First-principles data

- TiN (Fm-3m), periodically ordered alloy containing 1 Nb_Ti per 8 Ti lattice sites, neutral Ti7NbN8 cell of symmetry Fm-3m, in tension along [100], other stresses relaxed: DFT (r2SCAN) (remark: not checked against measurements; earlier instabilities weren't tested; the pure host has one before its peak; too small to tell from the k-mesh's error) ideal tensile strength change (σ_alloy − σ_host)/σ_host -0.4 %